Calculated properties

Formula & Case & Method & Remark & Result \\
\hline
tetragonal MoSi2(110) ∥ 3C-SiC(111) (Si-terminated) coincidence interface with Ru on an Si site & Γ = 1/0.71 atoms/nm², 4:9 interface supercell, twisted by 0.1°, SiC lattice strained -2% and -2.3% & r2SCAN & not checked against measurements; an idealized interface, with no sites tried inside the SiC; may not be fully relaxed; includes a transfer of charge that parted faces wouldn't have & energy of segregation to the SiC free surface created by fracture, from a substitutional site in bulk MoSi2 (negative if exothermic) -2.34 eV \\
Mn substituting for Si at the coincidence interface of tetragonal MoSi2(110) with Ti-terminated TiN(111) & one solute atom per 0.71 nm², matched at 4:9 surface cells, rotated by 0.1°, TiN strained by 0.9% and 0.6% & r2SCAN & not checked against measurements; an idealized interface, with no sites tried inside the TiN; the conductor would break within itself first & energy of segregation to the TiN free surface created by fracture, from a substitutional site in bulk MoSi2 (negative if exothermic) 0.25 eV \\
B substituting for Si at the coincidence interface of tetragonal MoSi2(110) with Ru(0001) & one solute atom per 1.24 nm², matched at 7:19 surface cells, rotated by 4.2°, Ru strained by 1.6% and 1.3% & r2SCAN & not checked against measurements; an idealized interface, with no sites tried inside the Ru; the conductor would break within itself first & FS segregation energy from bulk MoSi2 substitution to the Ru fracture surface (negative = bound) -0.83 eV \\